a-TiO2 (4.1 OH/nm²), reaction O-H* + MoO2Cl2 → O-MoO2Cl* + HCl at a full inhibitor layer of trimethoxy(propyl)silane (bound by Si(nPr)(OMe)3 + H* → SiC5H13O2* + CH4O; 2.0 per nm²), 10 Pa gas pressure, 1.46 nm² cell by transition-state theory on optB88-vdW//r2SCAN+rVV10 (remark: not checked against measurements; from a constrained structure, not a true saddle; one patch of a glass that a learned potential made; the products lie above the transition state; with estimated vibrations) -> Arrhenius activation energy of the surface reaction starting from the adsorbed state at 400 °C 0.65 eV, log10 k_fwd (k_fwd in s⁻¹, adsorbed reactant) at 400 °C 8.3, log10 of the reaction probability per surface collision at 400 °C -0.1
aqueous-phase Ge–O bond scission by HF + H3O⁺ in the GeO2 model cluster GeCl(OH)2-OGeH3, 3 additional explicit water molecules, 1 M preassociated etchant, associative pathway by LC-ωPBE-D3(BJ)/SMD//B3LYP-D4 (remark: this method missed its lab check; in ωB97M-V/SMD it lies below a neighboring minimum, so is no barrier from that side) -> Gibbs free energy of the second transition state (H transfer) relative to the separated reactants at 25 °C 21.1 kJ mol⁻¹
bare Mo(110) surface, reaction Mo(NMe2)4 → C8H23MoN4* + H* (by C-H scission; Mo(NMe2)4 = tetrakis(dimethylamido)molybdenum) at a full inhibitor layer of butanethiol (bound by BuSH → C4H9S* + ½ H2; 5.9 per nm²), less one molecule per cell,, 10 Pa gas pressure, 1.54 nm² cell by transition-state theory on rev-vdW-DF2//r2SCAN+rVV10 (remark: not checked against measurements; a higher saddle may lie on the way; an unconfirmed saddle; with estimated vibrations) -> log10 of the reaction probability per surface collision at 250 °C -39.0
aminated monoclinic HfO2(001), with 3.8 bridging NH2 and 3.8 bridging OH per nm², surface Hf atom (bonded to 5 O and N, and to S of the adsorbate; 1.2 Å below the adsorbate-free surface's top heavy atom) beside intact adsorbed EtSH, coverage 0.95 per nm² by HSE06 ΔSCF on r2SCAN+rVV10 geometries (remark: its lab check passed, but had no case like this; the surface is metastable, as it has a lower form; its calibration, in a metal, may not carry over; less sure for a transition metal in a compound) -> Hf 4f7/2 core-level binding energy (CLBE, from the surface's pre-adsorption vacuum level, aligned to one measured peak) 20.58 eV
amorphous InGaZnO4 (cooled at 3 K/ps), Zn atom (bonded to 5 O; 2.53 Å from the defect) at interstitial H (charge -1; as H on metal; nearest metals Ga at 1.6 Å, Zn at 1.8 Å, Zn at 2.5 Å, Ga at 2.6 Å and Zn at 2.7 Å) by r²SCAN (remark: such values missed their lab check; a learned potential made the glass; usually not the lowest form at this charge) -> C_Q(⁶⁷Zn) 17.1 MHz, asymmetry parameter η of the electric field gradient tensor 0.52
SiH2N(CH3)2(ads) → SiHN(CH3)2(ads) + H(ads) on Si-terminated NiSi2(111) by harmonic transition-state theory on rev-vdW-DF2 (remark: this method missed its lab check on barriers) -> lg(k_fwd/s⁻¹) at 200 °C 7.1, lg(k_fwd/s⁻¹) at 300 °C 8.1, lg(k_fwd/s⁻¹) at 400 °C 8.9, log10 of the site-normalized backward rate constant in s⁻¹ at unit coverages, 300 °C 6.8
titanium monoaluminide (space group P4/mmm), bound P–vacancy pair, with the vacancy on the Ti site,, 7 Ti and 5 Al around P, one Al hop giving V_Al + Al_Ti, vacancy E_f included, P uptake from PH3 with H2 evolution, removed Ti relative to its elemental phase by r²SCAN (remark: not checked against measurements; run without spin, though r2SCAN would give the crystal moments) -> solution energy E_sol excluding zero-point energy -0.35 eV, heat of solution with zero-point correction -0.55 eV
the reaction Ru(EtCp)(dmpd)* → Ru(cyclo[C(CHCH3)CHCHCHCH])(dmpd)* + H* on Ru(0001) precovered with 0.6 dmpd per nm², 1.59 nm² cell, dmpd: 2,4-dimethylpentadienyl by harmonic transition-state theory on rev-vdW-DF2 (remark: this method missed its lab check on clean surfaces' barriers; any barrier to entering the layer is left out; may be too fast, as any rise to the separated fragments isn't counted) -> log10 of the reactive sticking coefficient at 300 °C, neglecting site blocking by the layer 0.0
amorphous In-Zn-O with In:Zn = 2:1, O atom (bonded to 2 In and 2 Zn at 1.94 to 2.27 Å), undefected host, quenched structure no. 1 by r²SCAN (remark: such values missed their lab check; a learned potential made the glass) -> ¹⁷O quadrupolar coupling constant C_Q -0.83 MHz, asymmetry parameter η of the electric field gradient tensor 0.81
reaction Ru(dmbd)(CO)3* → Ru(dmbd)(CO)2* + CO* on Al-terminated RuAl(100), dmbd: 2,3-dimethylbutadiene by rev-vdW-DF2 (remark: this method puts whole depositions too far uphill) -> ΔE_rxn (species adsorbed separately) -1.06 eV
alpha-quartz SiO2 (space group P3221), interstitial Ir, net spin 0 μB at charge -1 and 1 μB at charge -2, in a metastable form at charge -1 by DD-r2SCAN (remark: such values missed their lab check) -> 0 K emission peak width (FWHM) for capture of a CBM electron by the -1 charge state 0.64 eV, 0 K emission peak width (FWHM) for capture of a VBM hole by the -2 charge state 0.58 eV
tetragonal BaTiO3(001) thin film (space group P4mm) with aluminum (001) top and bottom electrodes shorted together, 17 cation planes thick, ending in BaO, fcc Al strained to fit the film, abrupt single-domain model, planes counted from the interface that the polarization points away from by r2SCAN+rVV10 (remark: not checked against measurements; an electrode reconstructed) -> out-of-plane polar displacement of cations relative to anions in cation layer 13 -0.09 angstrom, out-of-plane polar displacement of cations relative to anions in cation layer 14 -0.15 angstrom, out-of-plane polar displacement of cations relative to anions in cation layer 15 -0.16 angstrom, out-of-plane polar displacement of cations relative to anions in cation layer 16 -0.20 angstrom, out-of-plane polar displacement of cations relative to anions in cation layer 17 -0.53 angstrom
clean TiN(100) surface, surface Ti atom (bonded to 5 N, and to Si of the adsorbate; level with the adsorbate-free surface's top heavy atom) beside reacted SiH2Cl2 (split into ClH2Si (on Ti) and Cl (on Ti)), adsorption density 0.86 nm⁻² by PBEsol ΔSCF on r2SCAN+rVV10 geometries (remark: its lab check passed, but had no case like this; other products may be lower) -> Ti 2p3/2 relative binding energy (substrate line set to zero) -0.02 eV
pristine TiN(100) against an amorphous SiO2 surface carrying 4.1 OH groups per nm², initial uptake of tricarbonyl(1,3-cyclohexadiene)ruthenium after the inhibitor acetic acid (100 Pa; a layer with a one-molecule gap in each cell wherever it stays), P_prec = 10 Pa by transition-state theory on r2SCAN+rVV10 (no better than guessing on published processes) (remark: this method missed its lab check on sticking probabilities; first steps on ideal surfaces, not a film's selectivity; one patch of a glass that a learned potential made; the limits are for a further step that takes 1 s or no time; the slab has a lower form; this approach missed its lab check on selectivity; uptake on TiN(100) is rough) -> lower limit of log10 of the uptake rate on TiN(100) over that on SiO2 at 150 °C -0.1, lower limit of log10 of the uptake rate on TiN(100) over that on SiO2 at 250 °C -3.0, upper-bound log10 uptake-rate ratio TiN(100)/SiO2 at 150 °C 7.0, upper-bound log10 uptake-rate ratio TiN(100)/SiO2 at 250 °C 5.1
Pca21-phase ZrO2 doped with 6.25% Al and 6.25% Ga (cation-site basis) and containing 3.12% compensating O vacancies (O-site basis), no applied stress, one quasirandom Zr28Al2Ga2O62 supercell, single-domain homogeneous reversal, Pbcm-mediated, O crossing from one side of the cation planes to the other by GGA-PBEsol (remark: not checked against measurements; the polar phase is strongly distorted; includes an atom's hop to another site) -> energy barrier to polarisation reversal, ΔE_b 135.0 meV per formula unit, energy difference between the reversed and initial states at fixed dopant positions 21.6 meV per formula unit, ferroelectric polarization P_s along c, half of the total reversal 2P_s 77.8 μC/cm2
one Mo atom on free-standing monolayer 1T-ZrS2 with two S vacancies, one in each face and as close as they can be by r2SCAN+rVV10 (remark: this method missed its lab check; includes a lasting relaxation of the sheet; the empty opening is metastable) -> adsorption energy at the most stable site, relative to the isolated atom (positive = bound) 3.89 eV, E_f at the lowest-energy site (μ_Mo = bulk Mo) 2.10 eV, ΔE_min (ref. adatom on pristine sheet) -0.33 eV